Compound	Case	Method	Remark	Shift in the gas-referenced energy maximum of the proposed path relative to the clean surface [eV]
reaction Co(CO)4* → Co(CO)3* + CO* on Co/Si-terminated CoSi(100) precovered with 5.1 CH3 per nm²	1.17 nm² cell	RPBE//rev-vdW-DF2	the barrier may be too low, as DFT didn't follow the whole path; no saddle was found on the path; the clean surface's value is doubtful	1.16
reaction Cu(hfac)(vtms)* → Cu(vtms)* + hfac* on Al-terminated θ-CuAl2(001) precovered with 5.5 C2H5 per nm²	1.83 nm² cell, hfac: hexafluoroacetylacetonate, vtms: vinyltrimethylsilane, SiC5H12	rev-vdW-DF2	this method missed its lab check on clean surfaces' barriers; the surface itself rearranges; the layer rearranges into a higher form than its reference, and a lower one may exist; no saddle was found on the path; it binds differently on the clean surface	3.55
the reaction SiH(CH3)3* → Si(CH3)3* + H* on Ru(0001) precovered with 1.3 hfac per nm²	1.59 nm² cell, hfac: hexafluoroacetylacetonate	optB88-vdW//rev-vdW-DF2	the same calculation in rev-vdW-DF2 missed its lab check on clean surfaces' barriers; no saddle was found on the path; the clean surface's value is doubtful; the clean surface's cell may differ in width	-1.02
reaction Mo((CH3)3CN)2Cl2* → Mo((CH3)3CN)2Cl* + Cl* on Mo(110) precovered with 9.1 NH per nm²	1.75 nm² cell	RPBE//rev-vdW-DF2	the layer has a lower arrangement that the search missed; the barrier may be far too high, as the path may not begin at the reactant's lowest pose; no saddle was found on the path; the clean surface's value is doubtful	2.56
surface reaction Co(CO)3(NO)(ads) → Co(CO)3(ads) + NO(ads) on Al/Co-terminated CoAl(110) with preadsorbed Co at a coverage of 17.6 nm⁻²	0.91 nm² cell	rev-vdW-DF2	this method missed its lab check on clean surfaces' barriers; no saddle was found on the path; the clean surface's value is doubtful	-0.59